Calculated properties

PBEsol gives monoclinic Cd$_2$ZnMgS$_3$Se (Cm, #8) a formation energy of -0.8 eV per atom.